| compound | space group | system | functional | remark | result |
|---|---|---|---|---|---|
| Hf2TaTiO8 | Pmm2 | - | WC | doubtful | density of states within about 0.4 eV of the Fermi energy 0.256 states/eV per atom; electron spin polarization in an energy window around E_F 74.82 % |
| IrPtPd2Si4 | Pm | - | WC | doubtful: it includes the strain energy of another functional's geometry | ΔH_f -0.68 eV atom⁻¹ |
| Mg10Al3In | Cm | - | DFT-PBE | - | average volume per atom 22.0 Å³ per atom |
| CoCdCr4O8 | F-43m | on the lattice of CoZnCr4O8 | hybrid DFT (HSE06) | - | magnetic moment 1.07 μ_B/atom |
| PbCdTe2 | R-3m | +1.2% uniaxial strain along [0001] | DFT (r2SCAN) | - | ⟨ε_⊥⟩ -0.377 % |
| NbVO4 | Pmn21 | +2.25% uniaxial strain along [010] | r2SCAN+rVV10 | - | calculated band gap E_g 0.00 eV |
| Eu2SrIrO6 | Fm-3m | - | DFT-PBEsol | doubtful | density of states within about 0.2 eV of the Fermi energy 1.537 states/eV per atom; electron spin polarization in an energy window around E_F 51.30 % |
| ordered Al0.75Ga0.25P0.25As0.75 | Pmm2 | - | DFT-PBEsol | - | calculated band gap E_g 1.23 eV |